{"formula": "SnAu(100) slab", "sg": "Pnma, orthorhombic", "case": "4.3 Å thin film", "xc": "HSE06", "N(E) within ~0.2 eV of EF [states/eV per atom]": 0.394}
{"formula": "Cs2IrOCl5", "sg": "Cmcm", "case": "(001) surface, 12.9 Å film", "xc": "r²SCAN", "surface energy per unit area [J/m2]": 0.11}
{"formula": "InHf2", "sg": "P21/m, monoclinic", "xc": "MACE-MPA-0 (machine-learned potential)", "compression modulus [GPa]": 111}
{"formula": "LaZr2Ir2", "sg": "I4/mmm", "case": "neutral Zr vacancy, 25-atom cell", "xc": "HSEsol", "N(E) within ~0.4 eV of EF [states/eV per atom]": 0.698}
{"formula": "L21 Fe2MnSi", "case": "substitutional Co impurity at the Si site, substituted fraction x = 1/8", "xc": "r²SCAN", "N(E) within ~0.4 eV of EF [states/eV per atom]": 0.970, "degree of spin polarisation around EF [%]": 3.23, "M_tot per cell [μ_B]": 43.45, "max. atomic spin moment ms [μ_B]": 2.113}
{"formula": "Y5ScN6", "sg": "C2/m", "case": "P substituting for N (site 2 of 2), 1 in 24", "xc": "HSE06", "ΔE_sub [eV]": 2.11}
{"formula": "In4AuSb(11-20) slab", "sg": "R-3m, rhombohedral", "case": "6.9 Å thin film", "xc": "GGA-PBEsol", "WF [eV]": 4.07}
{"formula": "La3Pt3InSn2", "sg": "Amm2", "xc": "LDA (VWN)", "N(E) within ~0.4 eV of EF [states/eV per atom]": 0.443}
{"formula": "Ti2ZrHfS8", "sg": "C2/m, monoclinic", "xc": "HSE06+D3", "computed E_gap [eV]": 1.13}
{"formula": "Ga2Au2Ba", "sg": "I4/mmm, tetragonal", "xc": "r²SCAN", "lattice constant a [angstrom]": 4.579, "c-axis length [angstrom]": 11.07, "D_calc [g/cm³]": 9.599, "average nearest-neighbor distance [angstrom]": 2.815, "minimum interatomic distance [angstrom]": 2.629}
{"formula": "ZrHf3N2", "sg": "C2/m, monoclinic", "case": "neutral H interstitial, pure-element reservoirs, 36-atom supercell", "xc": "GGA-PBEsol", "defect formation energy [eV]": -1.19}
{"formula": "Sr2GeO4", "sg": "P21/m", "case": "(010) surface, 14.6 Å film", "xc": "GGA-PBEsol", "conduction band minimum below the vacuum level [eV]": 2.60}
{"formula": "ScY2Te2(100) slab", "sg": "P4/mbm, tetragonal", "case": "12.0 Å thin film", "xc": "BEEF-vdW", "remark": "doubtful: it includes the strain energy of another functional's geometry", "surface energy per unit area [J/m2]": 0.84}
{"formula": "Pt2HfO6", "sg": "P-31m, trigonal", "xc": "GGA-PBEsol", "remark": "without LO-TO splitting", "highest-frequency Γ mode without LO–TO splitting [cm-1]": 741}
{"formula": "NbVO4(001) slab", "sg": "P2/c, monoclinic", "case": "7.5 Å thin film", "xc": "r²SCAN", "conduction band minimum below the vacuum level [eV]": 4.56}
{"formula": "scheelite-type MoBaO4", "sg": "I41/a, tetragonal", "xc": "GGA-PBEsol", "computed min. direct gap [eV]": 4.046, "lab value": "optical gap 4.47 eV (scheelite, powder, ball-milled 30 min at 850 rpm, crystallite size 27 nm, UV-Vis absorption)"}
{"formula": "GaZnAgS3(010) slab", "sg": "Cm, monoclinic", "case": "7.6 Å thin film", "xc": "r2SCAN+D3(BJ)", "remark": "doubtful: it includes the strain energy of another functional's geometry", "surface energy per unit area [J/m2]": 0.56}
{"formula": "YRhBi2", "sg": "C2/m", "case": "Au substituting for Rh, 1 in 8", "xc": "SOGGA", "remark": "doubtful: it includes the strain energy of another functional's geometry", "ΔE_sub [eV]": 0.55}
{"formula": "hexagonal MoSi2", "case": "substitutional Mn impurity at the Mo site, substituted fraction x = 1/9", "xc": "HSE06", "remark": "doubtful: the moment doesn't fit the electron count, so bands are partly filled on this k-mesh", "computed widest DOS gap near the Fermi level EF [eV]": 0.209, "computed highest occupied to lowest unoccupied eigenvalue gap [eV]": 0.000, "M_tot per cell [μ_B]": 1.75, "max. atomic spin moment ms [μ_B]": 2.828}
{"formula": "InGa2N3", "sg": "Pmn21", "case": "Pb substituting for In, 1 in 4", "xc": "GGA-PBEsol", "remark": "doubtful", "M_tot per cell [μ_B]": 0.122, "max. atomic spin moment ms [μ_B]": 0.025}
{"formula": "PrCsS2(11-20) slab", "sg": "R-3m, rhombohedral", "case": "4.2 Å thin film", "xc": "GGA-PBEsol", "surface energy per unit area [J/m2]": 0.47}
{"formula": "PtNi2Cu5", "sg": "I4/mmm", "xc": "HISS", "N(E) within ~0.2 eV of EF [states/eV per atom]": 0.282}
{"formula": "Pt5Co3(110) slab", "sg": "P4/mmm, tetragonal", "case": "5.7 Å thin film", "xc": "GGA-PBEsol", "WF [eV]": 5.38}
{"formula": "CdZnLi2Rb2Se4", "sg": "C222, orthorhombic", "xc": "LDA (VWN)", "computed E_gap [eV]": 1.52}